Relaxed structures from a DFT study of the aqueous cleavage of the Si-Si bond of SiH(OH)-SiH2 in the ring SiH(OH)(SiH2)4 (a cluster model of amorphous silicon) by HF; 3 further explicit waters

They can include metastable forms and fragments. Learned potentials proposed many of the starting structures.

An intermediate (1 F, 17 H, 4 O and 5 Si atoms, singlet), relaxed in B3LYP-D4 in a continuum of water:
27
pbc="F F F"
O 0.309 -1.14 -1.386
Si -0.303 -0.008 -0.144
Si -2.507 0.795 -0.008
Si -2.074 3.013 0.668
Si -0.323 2.792 2.229
Si 1.069 1.049 1.446
F -0.577 -1.473 0.81
O 1.016 -3.574 -1.038
O 1.371 -0.278 -3.588
O 1.13 -3.389 1.674
H 0.707 -0.78 -2.246
H -0.002 1.112 -1.168
H -3.435 0.15 0.967
H -3.192 0.791 -1.334
H -3.257 3.7 1.26
H -1.625 3.83 -0.494
H 0.39 4.072 2.505
H -0.936 2.342 3.512
H 1.523 0.228 2.606
H 2.29 1.63 0.816
H 0.538 -2.618 1.54
H 1.865 -3.74 -1.477
H 0.577 -2.123 -1.233
H 0.778 -0.401 -4.347
H 1.526 0.681 -3.548
H 1.947 -3.018 2.041
H 1.197 -3.641 -0.066
